{"formula": "ScCuSb", "sg": "R3m", "xc": "DFT (r2SCAN)", "energy of formation [eV per atom]": -0.71}
{"formula": "Sc2AgZn", "sg": "Fm-3m", "xc": "DFT (r2SCAN)", "shear modulus [GPa]": 40, "Young's modulus [GPa]": 105}
{"formula": "ordered BeTe0.75Se0.25", "sg": "I-42m", "xc": "hybrid DFT (HSE06)", "computed band gap [eV]": 2.74}
{"formula": "Ga4AsPS3", "sg": "Pca2_1", "case": "Ge-on-As substitution", "xc": "the study of a defect (r2SCAN+rVV10, against HSE06's band edges, with one trapped carrier's self-interaction removed)", "defect's formation energy in mid-gap, under the growth that favours it [eV]": 0.72}
{"formula": "LiLa2LuSi2O8F2", "sg": "P2_1", "xc": "r2SCAN, Reuss's bound at 300 K", "Reuss bulk modulus at 300 K by r2SCAN [GPa]": 100.5}
{"formula": "Ba7Nb28O43", "sg": "P2/m", "xc": "DFT (r2SCAN)", "bulk modulus [GPa]": 198}
{"formula": "CeScSb2", "sg": "Fd-3m", "xc": "DFT (r2SCAN)", "energy of formation [eV per atom]": -1.24}
{"formula": "Cs2CuMnSe2S2", "sg": "Fdd2", "xc": "DFT (r2SCAN)", "volume [Å³ per atom]": 31.1}
{"formula": "Ta41Sb6Se10", "sg": "C2", "xc": "DFT (r2SCAN)", "volume [Å³ per atom]": 20.2}
{"formula": "ScWCN(20-23) slab", "sg": "P6_3mc", "xc": "DFT (r2SCAN)", "surface energy [J/m²]": 2.84}
{"formula": "cubic Sc2O3", "sg": "Ia-3", "case": "no spin", "xc": "DFT (r2SCAN)", "energy of formation [eV per atom]": -3.86, "experiment": "Sc2O3 (Ia-3): formation enthalpy -1909.9 kJ/mol (298 K)"}
{"formula": "LiAgCuMg4In2AlS10", "sg": "C2", "xc": "hybrid DFT (HSE06)", "computed band gap [eV]": 2.51}
{"formula": "SrPbS2", "sg": "R-3m", "xc": "r2SCAN+rVV10", "volume [Å³ per atom]": 26.9}
{"formula": "RbInO2", "sg": "Pbca", "case": "(011) surface", "xc": "DFT (r2SCAN)", "surface energy [J/m²]": 0.81}
{"formula": "BaIn2SiSe2S4", "sg": "P31", "xc": "HSE06+D3", "net moment [μB per atom]": 0.00}
{"formula": "Ag4Hf3S8", "sg": "P4_332", "xc": "r2SCAN+rVV10", "net moment [μB per atom]": 0.00}